Computed values

ZrSSe (space group P21/m, #11), +0.75% biaxial strain in the (100) plane | PET-OMAD-S+D3(BJ) (machine-learned potential) (remark: without LO-TO splitting) | highest Γ-point phonon frequency 322 cm^-1
Nb2Mo3Al (space group R-3m, #166) | r²SCAN+SOC | electronic density of states near the Fermi level (within about 0.2 eV) 0.442 states/eV per atom
SrPdF6 (space group Fm-3m, #225), +1% biaxial strain in the (001) plane | DFT (PBEsol) | lowest Γ-point phonon frequency excluding acoustic modes (imaginary reported as negative) -27.76 cm^-1 | relative permittivity ε_r (electronic contribution, averaged over directions) 2.252 | direction-averaged n(0) 1.501 | optical birefringence (extraordinary minus ordinary) 0.002
Cd3Te2Cl2 (space group I213, #199) | HSE06 hybrid DFT | calculated minimum direct band gap 2.451 eV